Formula	Symmetry	Functional	Electrical resistivity of a square nanowire 8 nm wide at room temperature [micro-ohm cm]
V3MnFe2C	Fd-3m, no. 227	DFT-PBEsol	187.8